Computed values

Formula & Symmetry & Method & Volume-normalised absorption cross-section of a small spherical particle in water over 400–700 nm [μm²/μm³] & Volume-normalised absorption cross-section of a small spherical particle in water over 700–1350 nm [μm²/μm³] \\
\hline
orthorhombic Ga$_2$InY$_6$ & Immm & r2SCAN meta-GGA & 21 & 5.1 \\
cubic In$_2$Ag & Fm$\bar{3}$m & r2SCAN meta-GGA & 6.5 & 2.9 \\
cubic CuMg & Pm$\bar{3}$m & r2SCAN meta-GGA & 12 & 2.9 \\
monoclinic Rh$_2$Nb$_5$Ta$_4$ & C2/m & r2SCAN meta-GGA & 13 & 3.0 \\
tetragonal CoMg$_2$ & I4/mcm & r2SCAN meta-GGA & 15 & 7.6 \\
trigonal terbium trihydride & - & r2SCAN meta-GGA & 3.9 & 0.01 \\
HgH2F3 & P21/m & r2SCAN+rVV10 & 18 & 7.8 \\
Hf3Ru3Ge2Si & P-62m & r2SCAN meta-GGA & 10 & 4.9 \\
orthorhombic AlAu$_2$Sr & Pnma & r2SCAN meta-GGA & 22 & 4.5 \\
tetragonal YTe$_2$ & P4/nmm & r2SCAN+rVV10 & 11 & 11 \\
Ba2HfNbN4 & P4mm & r2SCAN meta-GGA & 4.8 & 14 \\
LaYAuSi3 & Fmmm & r2SCAN meta-GGA & 14 & 5.5 \\
hexagonal AlZnDy & P6$_3$/mmc & r2SCAN meta-GGA & 19 & 6.5 \\
orthorhombic Ga$_6$Ag$_2$Ba & Immm & r2SCAN meta-GGA & 11 & 4.7 \\
orthorhombic Au$_5$CuMg$_2$ & Pbam & r2SCAN meta-GGA & 23 & 1.8 \\
orthorhombic Ag$_2$Mg$_5$Ca & Immm & r2SCAN meta-GGA & 17 & 2.5 \\